According to HSE12s, a (010) film of MnPdTe4 (about 8 Å thick ({11-20} on the underlying hexagonal axes), with Cd for the outermost Mn) (remark: doubtful: this k-mesh is coarse for a metal) has a work function of 4.6 eV. According to DFT-PBEsol, a slab model of the (101) surface of Al5Co4Ru (~11 Å thick ({510} of the parent cubic lattice), outermost Al replaced by Cu) has a density of states within about 0.2 eV of the Fermi level of 0.664 states/eV per atom, a spin polarisation near the Fermi level of -19.29 % and a largest spin moment on one atom of 1.469 μB. At the hybrid DFT (HSE06) level, a Pb substitutional on Tl (Pb_Tl) in rhombohedral ZrTl2Br6 (R-3) (sublattice concentration 1/8) (remark: doubtful: it includes the strain energy of another functional's geometry) shows a substitution energy of 1.6 eV. According to DFT (r2SCAN), a Mn substitutional on In (Mn_In) in β-W-type InNb3 (sublattice concentration 1/8) (remark: doubtful: a missing or small moment may come from starting with too little spin, or none) has a substitution energy of 0.6 eV. According to DFT (r2SCAN), a (010) slab of orthorhombic CoHfSi (Pnma) (film thickness 9.5 Å) has a mean distance to the nearest neighbour of 2.394 Å, a distance between the film's outermost nuclei of 8.005 Å and a shortest distance between two atoms of 2.233 Å. According to HSE12s, a (110) slab of tetragonal ZrScP2 (P4/mmm) (film thickness 7.9 Å) has a work function of 3.6 eV. According to r2SCAN+rVV10, triclinic Co3ZnTe4O12 (P-1) (remark: not the ground state) has a formation energy of -1.2 eV/atom. According to v2-sregTM, monoclinic FeNbScSiGe (Cm) has a density of states within about 0.4 eV of the Fermi level of 0.734 states/eV per atom. At the GAM level, monoclinic In2Ti5 (C2/m) shows a density of states within about 0.4 eV of the Fermi level of 1.181 states/eV per atom. At the DFT-PBEsol level, a (100) slab of orthorhombic ordered PbSe0.5Te0.5 (Pmn2_1) (film thickness 6.8 Å) shows an ionization energy of 4.5 eV. According to DFT (LDA), an atomically thin sheet of tetragonal ZnSr2O2I2 (I4/mmm) (3L) has an ionization energy of 5.5 eV. According to DFT (r2SCAN), tetragonal Au4PtY5 (P4/mmm) has a calculated band gap of 0.0 eV. According to hybrid DFT (HSE06), trigonal PbThI6 (P-31c) has a calculated band gap of 3.0 eV. At the PET-OMAD-S+D3(BJ) (machine-learned potential) level, a (010) slab of orthorhombic ZnCdMgTe3 (Imm2) (film thickness 6.7 Å) shows a surface energy of 0.5 J/m2. According to DFT-PBEsol, a (11-20) slab of trigonal VCrRbCl6 (P312) (film thickness 12.4 Å) has a net magnetic moment of 0.7 μB/atom. According to DFT-PBEsol, a (101) slab of rutile VO2 (P4_2/mnm) (film thickness 4.8 Å) has a surface energy of 0.9 J/m2. At the DFT (r2SCAN) level, the (100) surface of NiSi (Pmmn) (7.4 Å film) shows a density of states within about 0.2 eV of the Fermi level of 0.456 states/eV per atom. According to hybrid DFT (HSE06), a Pb substitutional on In (Pb_In) in tetragonal InAgMg2Te4 (I-42m) (sublattice concentration 1/5) has a calculated widest gap near the Fermi level of 0.910 eV, a net spin moment of the cell of 1 μB and a largest spin moment on one atom of 0.148 μB. According to HSE12s, the (100) surface of TiFe2Al5 (I4/mmm) (3.9 Å film) (remark: doubtful) has a density of states within about 0.2 eV of the Fermi level of 0.366 states/eV per atom. According to DFT-PBEsol, C substituting for O in cubic antiperovskite Ca3GeO (Pm-3m) (1 in 8) (remark: doubtful: the moment doesn't fit the electron count, so bands are partly filled on this k-mesh) has a net spin moment of the cell of 1.244 μB and a largest spin moment on one atom of 0.131 μB. According to HISS+SOC, monoclinic ZnNaRbS2 (C2/c) has a mean electron effective mass of 0.29 m_e. According to r2SCAN+D4, a S substitutional on Se (S_Se) (site 7 of 7) in rhombohedral Zn4Mg3Se7 (R3m) (sublattice concentration 1/21) has a substitution energy of -0.5 eV. According to DFT-PBEsol, a neutral missing Mo atom (v_Mo) in tetragonal CuRh2Mo (I4/mmm) (32-atom supercell) has a density of states within about 0.4 eV of the Fermi level of 0.791 states/eV per atom. At the DFT (r2SCAN) level, a slab model of the (10-10) surface of In3Cu2RhMg3 (roughly 13 angstroms thick, using the ordered phase's crystallographic axes) shows a work function of 4.1 eV.